Simulation summary

Calculations on monoclinic LiFe4AlO8 in C2/m, No. 12 with r²SCAN yield a maximum magnetic moment on an individual atom of 3.79 μ_B, a magnetization of 0.00 T and an energy change from FM to the most stable non-FM ordering of -324 meV per magnetic atom. Experimentally, Li(Fe0.8Al0.2)5O8 (alloy) has a saturation moment per atom of 0.0886 μB (absolute saturation, 0 K).
Calculations on trigonal MgRu2O6 in P312, No. 149 with r²SCAN yield a maximum magnetic moment on an individual atom of 1.18 μ_B, a magnetization of 0.00 T and a magnitude of the spin polarization at the Fermi level of 61 %.